Computed values

compound	symmetry	case	functional	remark	result
Se3Sn(100)	No. 11	11.1 Å thick layer	HSE06	-	calculated lowest direct bandgap 0.654 eV
LaRhPdP2	P4/nmm	-	PBEsol	-	K0 157 GPa
CoIrSi2Sr2	No. 115	neutral Ar interstitial, calculated in a cell of 24 atoms	PBEsol	-	density of states N(E) averaged over approximately EF ± 0.4 eV 0.521 states/eV per atom
PtSrZn(11-20)	No. 194	6.5 Å thick layer	PET-OMat-S (machine-learned potential)	-	surface energy γ 0.78 J m⁻²
MnMoV2	No. 216	-	PBEsol	without LO-TO splitting	top zone-centre optical mode 308 cm^-1
CdNaRbSeTe	No. 40	-	SevenNet-0 (machine-learned potential)	-	formation energy per atom -0.91 eV per atom
ClSbSe	No. 166	2D slab, 3-layer	TASK	-	average electron effective mass 0.23 m_e
AsAu2RbS4	No. 23	-	HISS	-	calculated VBM–CBM gap 2.77 eV
HfPtSe3Te	No. 8	2D slab, 2-layer	HSE06+D3(BJ)	-	calculated VBM–CBM gap 0.25 eV
LaO6OsRa2(110)	No. 225	6.1 Å thick layer	PBEsol+SOC	not the ground state; doubtful: it includes the strain energy of another functional's geometry	surface energy γ 1.07 J m⁻²
Ir3La2RhSi4	No. 21	-	HSE06	-	density of states N(E) averaged over approximately EF ± 0.4 eV 0.273 states/eV per atom
BrK3O(100)	No. 127	7.3 Å thick layer	HISS	-	calculated lowest direct bandgap 2.486 eV
Sb3ScSe4Te2	No. 8	2D slab, 2-layer	LDA	doubtful	electron affinity χ 5.80 eV
Ge6Ir7Sc4	No. 229	-	r²SCAN	-	density of states N(E) averaged over approximately EF ± 0.4 eV 0.373 states/eV per atom
ordered AlP0.8Sb0.2	No. 82	-	SevenNet-0 (machine-learned potential)	-	polycrystalline shear modulus in the Voigt-Reuss-Hill approximation 34.88 GPa; Hill Young's modulus EH 91.94 GPa; single-crystal elastic constant C11 124.1 GPa; single-crystal elastic constant C12 60.17 GPa; single-crystal elastic constant C13 67.42 GPa; single-crystal elastic constant C33 119.6 GPa
RuTa5(110)	No. 123	6.8 Å thick layer	r²SCAN+SOC	-	density of states N(E) averaged over approximately EF ± 0.2 eV 1.208 states/eV per atom